{"formula": "reaction 3 MoO2I2(g) + 4 CO(g) → Mo(s) + 2 MoOI3(g) + 4 CO2(g)", "xc": "CCSD(T) with measured sublimation enthalpies", "ΔH_r at 298 K [eV]": -2.53}
{"formula": "reaction of RuCl4(g) with 2 H2(g) to give Ru(s) and 4 HCl(g)", "xc": "ωB97M-V with measured sublimation enthalpies", "remark": "this method missed its lab check", "ΔH_r at 298 K [eV]": -3.01}